Zr2Ti3VO2 [Imm2], -3.6% uniaxial strain along [010], other dimensions held | MGGAC | density of states N(E) averaged over approximately E_F ± 0.2 eV: 0.544 states/eV per atom
TaZrMoP3 [R3] | r2SCAN+SOC | calculated band gap: 0.00 eV
RuO4 [C2/c], under 1.5 GPa | HSE06+D3 | a: 9.103 Å | b-axis lattice constant: 4.341 Å | cell length c: 8.329 Å | crystal density: 3.729 g/cc | mean nearest-neighbour distance: 1.669 Å | minimum first-shell distance around O: 1.668 Å; vs expt.: RuO4 (monoclinic, C2/c) at ambient pressure: density 3.29 g/cm³ (relative density)
RbKAgSb [Ama2] | r2SCAN+D4 (remark: doubtful: it includes the strain energy of another functional's geometry) | formation energy: -0.45 eV atom⁻¹
Sc6YInO12 [R-3] | PBEsol | total (electronic + ionic) dielectric constant: 16.3
CsMgZn3Sb3 [Pmm2] | HSE06 | calculated band gap: 0.00 eV
Ba2Mg2SeS3 [Pmm2], under uniaxial strain of +2% in the [001] direction, other dimensions fixed | r2SCAN | mean nearest-neighbour distance: 2.727 Å | minimum first-shell distance around Mg: 2.512 Å | longest center-to-vertex distance in the Mg coordination polyhedron: 2.640 Å
PbGe2SSeTe [I4mm] | PBEsol | formation energy: -0.27 eV atom⁻¹
K2TeBr4I2 [I4/m] | r2SCAN | volume: 37.4 Å³/atom
Pt5S3Se5Te2 [P3m1], -1% (0001) biaxial strain | HSE06+D3(BJ) (remark: doubtful: it relaxed to a cell whose proportions differ from the given one's by over 8%) | volume: 19.2 Å³/atom
TiMnRhGe [F-43m], +1.6% biaxial strain in the (001) plane, other dimensions held | HISS | calculated band gap: 1.12 eV
Sr2TiRuO6 [I4/m], under 5 GPa | r2SCAN | calculated band gap: 0.00 eV
V4Ir6AlIn [I4/mmm] | AM05 | volume: 13.9 Å³/atom
Sb2Te2S [C2/m] | HSE06+D3(BJ) | calculated band gap: 0.16 eV
Li2LaAlO4 [I-42m] | HSE06+BSE (remark: doubtful) | exciton binding energy (lowest direct state): 0.946 eV | spectral position of the lowest-energy bright exciton: 5.891 eV | BSE refractive index at 589 nm: 1.967
Zr2P2O [C2/m], -2% biaxial strain in the (100) plane | r2SCAN+SOC | volume: 18.4 Å³/atom